Simulation summary

intermetallic La$_{4}$CoIn (F-43m, no. 216) was studied in DFT-LDA, where its shear modulus equals 15 GPa and its Young's modulus equals 41 GPa.
A Sn$_\text{V}$ center in beta-vanadium(V) oxide (P2$_{1}$/m, no. 11) was studied in the study of a defect (r2SCAN+rVV10, along one configuration coordinate), where its width of the defect's emission band at half its height, at 300 K equals 0.58 eV and its defect's Huang-Rhys factor equals 13.9.
Within r2SCAN+rVV10, lead lanthanum bromide (PbLa$_{2}$Br$_{2}$) (P-3m1, no. 164) is found to have a bulk modulus of 26 GPa.
Within r²SCAN, Y16Si31P (Fmm2) is found to have a density of 4.16 g/cm³, an energy above competing phases of 119 meV/atom, a cohesive energy of 5.02 eV/atom and a states at Fermi level of 0.43 per eV per atom.